DFT results

Task: estimate the rev-vdW-DF2 result for SiBr₂Cl(ads) → SiBrCl(ads) + Br(ads) on Si-terminated NbSi₂(101̄2).
Answer: transition-state Si–Br bond length for the bond being broken 3.13 angstrom, rigid-slab imaginary frequency at the first-order saddle point, given as a positive number 47 cm^-1, q_Bader(ads) at the TS -0.65 e and ΔZPE‡ (forward) -0.01 eV

Task: estimate the r²SCAN+rVV10 result for a C atom (bonded to H, O and 2 C) of intact adsorbed AlMe2(OiPr) on am-SiO₂ with a surface concentration of 4.1 Si-CH₃ moieties per nm² (coverage 0.69 per nm²) (remark: one small patch, and a learned potential made the glass).
Answer: bond distance R(C–H) 1.09 angstrom, bond distance R(C–O) 1.47 angstrom, length of the shortest carbon–carbon bond 1.50 angstrom, largest bonded C–C distance 1.51 angstrom and height z (z = 0 at the top heavy atom of the adsorbate-free surface) -2.0 angstrom

Task: estimate the optB88-vdW//rev-vdW-DF2 result for the reaction MoO2I2(g) + 3 H2(g) → Mo(s) + 2 H2O(g) + 2 HI(g) (remark: this method missed its lab check, putting depositions too far uphill).
Answer: ΔE_rxn (electronic) 0.91 eV, thermodynamic driving force as ΔG of reaction at 200 °C, each gas at 1 bar 1.07 eV, thermodynamic driving force as ΔG of reaction at 300 °C, each gas at 1 bar 1.04 eV and thermodynamic driving force as ΔG of reaction at 400 °C, each gas at 1 bar 1.01 eV

Task: estimate the HISS result for Ge on the N site (Ge_N) in hexagonal gallium(III) nitride (net spin 3 μB at charge +2 and 2 μB at charge +1, in a metastable form at charge +1) (remark: such values missed their lab check).
Answer: relaxation energy in charge state +2, from the equilibrium geometry of charge state +1 0.58 eV, Huang–Rhys factor S for relaxation in charge state +2 from the geometry of charge state +1 15, effective phonon frequency ħΩ for charge state +2 in the +2/+1 configuration coordinate diagram 33 meV, relaxation energy in charge state +1, from the equilibrium geometry of charge state +2 0.65 eV, Huang–Rhys factor S for relaxation in charge state +1 from the geometry of charge state +2 15 and effective phonon frequency ħΩ for charge state +1 in the +2/+1 configuration coordinate diagram 36 meV

Q: What does scalar-relativistic LDA give for a neutral Mg atom interacting with a neutral As atom in vacuum (lowest electronic state found, relative to the separate atoms) (remark: not checked against measurements)?
A: The interaction energy ΔE_int at 0.2 Å is 7576.4 eV, the interaction energy ΔE_int at 0.25 Å is 4770.2 eV, the interaction energy ΔE_int at 0.3 Å is 3121.4 eV, the interaction energy ΔE_int at 0.35 Å is 2113.6 eV, the interaction energy ΔE_int at 0.4 Å is 1477.2 eV and the interaction energy ΔE_int at 0.45 Å is 1066.3 eV.

Task: estimate the ωB97M-V//ωB97X-D3(BJ) result for the fragmentation pathway [C₅F₁₂]⁺ → CF₃CF₂CF₂CF₂CF₂ + [F]⁺ (gas phase) (parent molecule: perfluoropentane) (remark: not checked against measurements).
Answer: reaction energy for dissociation at 0 K 10.92 eV

Q: What does RPBE//rev-vdW-DF2 give for the elementary step NH₂NH* + * → NH₂* + NH* on Rh(211) (remark: not checked against measurements)?
A: The ΔEr (each adsorbed species calculated separately) is -1.56 eV.

Q: What does r²SCAN molecular dynamics give for one impact of a neutral 25 eV Ar atom on clean (0001)-oriented ruthenium surface (incident along the normal, aimed at a point 0.1 Å from the middle of the widest gap between the top atoms, on a line that passes 1.46 Å from Ru at the top and 1.58 Å from Ru at the top, slab at 0 K) (remark: not checked against measurements; one trajectory, not a mean)?
A: The E_kin(reflected Ar) is 3.24 eV, the Ar energy retention on reflection is 13.0 %, the final polar angle of the scattered Ar atom relative to the surface normal is 8 degrees and the scattering angle θ of reflected argon (from the direction of incidence) is 172 degrees.